Within GGA-PBEsol, tetragonal InAl2Bi3 [I-4m2, No. 119] is found to have a volume of 33.9 Å³ per atom.

SnGe3 [P63mc] (-3% uniaxial strain along [0001]) was studied in r²SCAN, where its lattice constant a equals 4.194 Å, its lattice constant c equals 13.29 Å, its density equals 5.523 g/cm³, its mean distance to the nearest neighbour equals 2.483 Å, its shortest distance from Ge to its first shell of neighbours equals 2.412 Å and its longest distance from Ge to its first shell of neighbours equals 2.622 Å.

monoclinic Al2PCl2Br [P2/m, No. 10] ([001], [010] shear strain component = +1.5%) was studied in PBE+D3(BJ) (remark: doubtful: the cell may not be fully relaxed), where its lowest optical phonon at the zone centre (negative if imaginary) equals 16.28 cm⁻¹.

trigonal Cd2SSe [P3m1, No. 156] (+0.75% isotropic strain within the (0001) plane) was studied in HSE06@PBE, where its theoretical band gap equals 1.63 eV.

GaAl3N4 [Cm] was studied in r²SCAN, where its hole mass (harmonic mean over directions) equals 0.704 m_e.

tetragonal Be12Ta [I4/mmm, No. 139] was studied in r2SCAN+rVV10, where its density of states within about 0.4 eV of the Fermi level equals 0.178 states/eV per atom.

Within r²SCAN, wurtzite cadmium sulfide is found to have a shear modulus (Hill average) of 16.88 GPa, a Young's modulus (Hill average) of 46.31 GPa, an elastic constant C11 of 84.24 GPa, an elastic constant C12 of 51.89 GPa and an elastic constant C13 of 44.67 GPa. Measurements on it find a shear modulus of 15 GPa (hexagonal, 293 K, polycrystal average from single-crystal data), a Young's modulus of 42 GPa (hexagonal, 293 K, polycrystal average from single-crystal data), a C11 of 84.31 GPa (hexagonal, single crystal, 298 K), a C12 of 53.21 GPa (hexagonal, single crystal, 298 K) and a C13 of 46.2 GPa (single crystal, 298 K).

Within PET-OMAD-S (machine-learned potential), trigonal Si2GeSn [P3m1, No. 156] (-3% isotropic strain within the (0001) plane) (remark: without LO-TO splitting) is found to have a top optical phonon of 387 cm⁻¹.